We ran PBEsol ΔSCF on r2SCAN+rVV10 geometries on a C atom (bonded to 2 H, C and S) of intact adsorbed EtSH on bare Mo(110) surface (adsorbate coverage of 0.89 per nm²) (remark: not checked against measurements; at best metastable, as a reacted form is lower) and found that its core-level C 1s binding-energy shift (relative to C bonded to 2 H, C and S in gaseous EtSH, after adding the adsorbate-free surface's work function) is -1.70 eV.
We ran PBEsol ΔSCF on r2SCAN+rVV10 geometries on a C atom (in C6H18N3O3Sn; bonded to 3 H and N; one of 5 alike) of the adsorbed product of the step O-Sn(NMe2)3* + O3 → O-Sn(NMe2)2(NMeCH2-OOOH)* (earlier: Sn(NMe2)4 binds at O-H and loses NMe2 as HNMe2) on (101) face of alpha-cristobalite SiO2 carrying 4.9 hydroxyls per square nanometre as single silanols (adsorbate coverage of 0.61 per nm²) (remark: not checked against measurements; the product may have lower forms) and found that its shift in C 1s binding energy from that of C bonded to 3 H and N in tetrakis(dimethylamido)tin(IV) vapour is 0.35 eV.
When a C atom (in C12H13Ru; bonded to 2 H and 2 C; one of 2 alike) of reacted (benzene)(1,3-cyclohexadiene)ruthenium (split into C12H13Ru (on Al and Ru) and H (on Ru)) on clean RuAl(110) slab (adsorbate coverage of 1.00 per nm²) is calculated with PBEsol ΔSCF on r2SCAN+rVV10 geometries (remark: not checked against measurements; other products may be lower; the hole is probably overscreened in this small cell; a charge-transfer final state, so the main line may lie higher), the core-level C 1s binding-energy shift (relative to C bonded to 2 H and 2 C in gaseous Ru(C6H6)(chd), after adding the adsorbate-free surface's work function) is 0.24 eV.
When a C atom (bonded to 3 Si at 1.78 to 1.81 Å; 1.9 Å from the defect's centre; 1.2 Å into the 4H-SiC from the interface) at interstitial H (charge -1; 0.6 Å into the amorphous SiO2 from the interface) in a stack of SiO2 film on (1-100)-oriented 4H-SiC is calculated with PBEsol ΔSCF on HSE06 geometries (remark: atoms' shifts narrowly missed their lab check; one small model of the interface; the H stays a proton, with its electrons on the stack's own atoms), the C 1s BE shift vs. the same atom without the defect is -3.32 eV, the initial-state contribution to the C 1s core-level shift relative to the same atom without the defect is -3.03 eV and the final-state term of ΔEB(C 1s) relative to the same atom in the defect-free model is -0.29 eV.